DFT results

[r²SCAN+rVV10] Cs2(N3)Cl (P4/mbm), (112) surface: γ_surf = 0.25 J m⁻²